Calculated properties

| Compound | Symmetry | Method | Result |
|---|---|---|---|
| NaH2OCl | Cmcm | SevenNet-0 (machine-learned potential) | highest Gamma-point phonon wavenumber of the calculated cell 3403 cm^-1 |
| ordered AlAs0.25P0.75 | P-43m | PBE | highest Gamma-point phonon wavenumber of the calculated cell 414.5 cm^-1; excess enthalpy over a mechanical mixture of F-43m AlP and F-43m AlAs 6.193 meV atom⁻¹; mh* (harmonic average over directions) 0.312 m₀ |
| ordered Cd0.5Hg0.5Te | P-4m2 | Stillinger-Weber (force field) | highest Gamma-point phonon wavenumber of the calculated cell 193.6 cm^-1; excess enthalpy over a mechanical mixture of F-43m HgTe and F-43m CdTe 0.02 meV atom⁻¹ |
| KO3Cl phase II | - | PBEsol | highest Gamma-point phonon wavenumber of the calculated cell 952.8 cm^-1 |
| SeS2 | C2 | PBE+D3(BJ) | highest Gamma-point phonon wavenumber of the calculated cell 417.4 cm^-1; mixing energy relative to Se and S in the P3121 structure 27.36 meV atom⁻¹ |
| Ba3Sr2CdO6 | Pmmm | SevenNet-l3i5 (machine-learned potential) | highest Gamma-point phonon wavenumber of the calculated cell 413.1 cm^-1 |
| Pb2LaPO6 | Fm-3m | MACE-MPA-0 (machine-learned potential) | highest Gamma-point phonon wavenumber of the calculated cell 728.6 cm^-1 |
| ordered LiSbSe0.5S1.5 | Pm | PET-OMat-S (machine-learned potential) | highest Gamma-point phonon wavenumber of the calculated cell 342.2 cm^-1 |
| ordered ZnSe0.25S0.75 | P-43m | Stillinger-Weber (force field) | highest Gamma-point phonon wavenumber of the calculated cell 452.5 cm^-1; excess enthalpy over a mechanical mixture of F-43m ZnS and F-43m ZnSe 11.78 meV atom⁻¹ |
| Sr2HfZrO6 | I4/m | SevenNet-l3i5+D3(BJ) (machine-learned potential) | highest Gamma-point phonon wavenumber of the calculated cell 810.6 cm^-1 |
| ordered In0.5Al0.5N | P3m1 | r2SCAN | highest Gamma-point phonon wavenumber of the calculated cell 726.4 cm^-1 |
| SnSi7 | P-43m | PBEsol | highest Gamma-point phonon wavenumber of the calculated cell 475.2 cm^-1; mixing energy relative to Si and Sn in the Fd-3m structure 78.69 meV atom⁻¹ |